Computed values

Task: estimate the vdW-DF-C09 result for the neutral point defect Va_{Cu} in cubic TiRhCuSn (F-43m) (pure-element reservoirs, 32-atom supercell) (remark: doubtful: it includes the strain energy of another functional's geometry).
Answer: ΔEf -0.1 eV

Task: estimate the optPBE-vdW result for the (100) surface of Ti3Sn (I4/mmm) (4.0 Å film) (remark: doubtful: it includes the strain energy of another functional's geometry).
Answer: surface energy σ 1.6 J/m^2

Q: What does rMS-RPBEl give for the point defect Ta_{V} in cubic ZrNbV4 (F-43m) (1 out of 16) (remark: doubtful: it includes the strain energy of another functional's geometry)?
A: The ΔE_sub is 0.1 eV.

Task: estimate the PBEsol result for the point defect Pt_{Bi} in kusachiite (copper bismuthate) (1 out of 8) (remark: not the ground state; doubtful).
Answer: average DOS within approximately ±0.4 eV of the Fermi level 0.222 states/eV per atom, electron spin polarization in an energy window around EF -36.75 % and total magnetization of the cell 3 μ_B

Q: What does HSE06 give for triclinic In4Al4S7I (P1) (two solute atoms near each other)?
A: The average DOS within approximately ±0.4 eV of the Fermi level is 0.050 states/eV per atom.

Task: estimate the PBEsol result for tetragonal Cs2NaLiSe2 (P-4m2).
Answer: second-order elastic constant C44 8.41 GPa, Poisson's ratio (Hill) 0.285, polycrystalline longitudinal sound velocity 2.899 km/s, transverse sound velocity vt of the polycrystalline aggregate 1.591 km/s and Debye temperature (elastic) 168.8 K

Q: What does optPBE-vdW give for the (010) surface of Pb5SSe2Te2 (C2/m) (8.8 Å film)?
A: The theoretical electronic band gap is 1.0 eV.

Task: estimate the PBEsol result for rhombohedral Sc4Y4As4Bi3Sb (R3m).
Answer: volume 25 Å³ per atom

Q: What does LDA give for Ru substituting for Ta (site 1 of 2) in BiTaO4 (P-1) (1 in 4) (remark: doubtful: differences from other cells or methods may come from unequal k-meshes, smearings or other settings)?
A: The highest spin magnetic moment among all atomic sites is 1.738 μ_B.

Q: What does BEEF-vdW give for the point defect Sb_{S} in orthorhombic potassium bisulfide (Cmcm) (1 out of 8)?
A: The ΔE_sub is 3.1 eV.

Task: estimate the rev-vdW-DF2 result for the point defect Sr_{K} in trigonal CsK2ScP2O8 (P-3m1) (1 out of 4).
Answer: highest spin magnetic moment among all atomic sites 0.503 μ_B

Q: What does HSE12s give for the (10-11) surface of KBS2 (R-3c) (10.7 Å film) (remark: doubtful: it includes the strain energy of another functional's geometry)?
A: The surface energy σ is 0.2 J/m^2.

Task: estimate the rev-vdW-DF2 result for monoclinic SbNbSe4 (C2/m).
Answer: volume 26 Å³ per atom

Q: What does SOGGA give for monoclinic Mg6FePd5In2 (C2/m) (dopants on mutually distant sites) (remark: doubtful: it includes the strain energy of another functional's geometry)?
A: The binding energy Eb of the defect pair (negative for attraction) is 0.066 eV.

Q: What does HSE12 give for a sheet of CrSCl (Pmmn) (1 layer)?
A: The magnetic moment is 1.0 μB per atom.

Task: estimate the r²SCAN result for the neutral point defect Va_{Mn} in tetragonal YMn2Ga2C (P4/mmm) (supercell of 24 atoms).
Answer: average DOS within approximately ±0.4 eV of the Fermi level 0.472 states/eV per atom, electron spin polarization in an energy window around EF 9.86 %, total magnetization of the cell 17.46 μ_B and highest spin magnetic moment among all atomic sites 2.985 μ_B